DFT results

[r²SCAN on HSE06 geometries] monoclinic ZrO2 in P21/c, C on O's site next to Cl on O's site, charge -2, spin 1/2, on the O site with 4 Zr at a mean 2.21 Å and the O site with 3 Zr at a mean 2.09 Å, about C1 symmetry, nucleus: Zr with 6 O at 2.11 to 2.28 Å and 1 Cl at 2.41 Å, with the most spin (remark: hardly checked against measurements for such a metal; much of the isotropic part may be the PAW potential's error; the isotropic part is numerically unsure by about 3 MHz; the orbital term is left out, and may be large; the isotropic part lacks core polarization; in a test radical the isotropic part was over 25% off the all-electron value): isotropic ⁹¹Zr HFCC = 46.4 MHz